* ZnSe (space group I4/m): RS-DDH+SOC theoretical minimum vertical band gap 2.606 eV; vs experiment: ZnSe (zincblende, F-43m): band gap 2.7 eV (298 K)
* Be2Cd2STe3 (space group P-4m2): LDA theoretical minimum vertical band gap 0.948 eV